First-principles data

Q: What does r²SCAN give for Sc2IF5 in P4/mbm?
A: The formation energy is -3.76 eV/atom.

Task: estimate the PBEsol result for ZrHf₂InRb₃CsSbO₁₂ in P1.
Answer: formation energy -2.38 eV/atom

Q: What does HSE06 give for cubic perovskite VSrO₃?
A: The formation energy is -2.88 eV/atom.

Q: What does r²SCAN give for BaSrO₄ in P1̄?
A: The formation energy is -2.07 eV/atom.

Q: What does HSE06 give for Al₃ScCaO₇ in P2₁?
A: The formation energy is -3.20 eV/atom.

Task: estimate the r²SCAN result for Re₅In₃Rb₂O₂₀ in C2.
Answer: formation energy -1.77 eV/atom

Task: estimate the r²SCAN result for Ag2ZnGeS4 in Pc.
Answer: formation energy -0.48 eV/atom
Experimentally, Ag2ZnGeS4 (phase not stated) has a formation enthalpy of -449.2 kJ/mol (298.15 K, from equilibrium with GeS, GeS2 and ZnS, extrapolated from about 500 K, EMF of galvanic cells).

Task: estimate the r²SCAN result for WO3 in R3.
Answer: formation energy -2.28 eV/atom
When WO3 (monoclinic, P21/c) is measured, the formation enthalpy is -842.7 kJ/mol (298 K).

Q: What does r²SCAN give for TaSi₂N₄ in P6₃/mmc (non-spin-polarized)?
A: The formation energy is -1.18 eV/atom.

Q: What does r2SCAN+rVV10 give for Ca₃Ba₃Li₈Si₄N₁₂ in C2?
A: The formation energy is -1.11 eV/atom.

Task: estimate the r²SCAN result for Zn₂CuTmO₄ in P3̄m1.
Answer: formation energy -2.14 eV/atom

Q: What does r2SCAN+U give for La2MgMnO6 in P21/c?
A: The formation energy is -3.20 eV/atom.